First-principles data

α-cristobalite SiO₂(101) surface with 4.9 single silanol groups per nm², band of the Si-O stretch of OH bonded to Hf and Si (one mode per cell) at the reacting site before the step O-HfCl3* + tBuOH → O-HfCl2(OtBu)* + HCl (earlier: HfCl4 binds at O-H and loses Cl as HCl), computational cell 1.6 nm² in area by r2SCAN+rVV10 => mean length of the stretching bonds 1.675 Å, Cartesian force constant between the bond's two atoms (along the bond) 18.7 eV/Å²
isolated Cs atom on free-standing monolayer octahedral (1T) PtSe₂ with one Pt site vacant by HSE06+rVV10 on r2SCAN+rVV10 geometries (remark: not checked against measurements) => barrier to pass through the sheet from where it lands (from above) 2.33 eV, barrier to pass through the sheet from where it lands (from below) 2.58 eV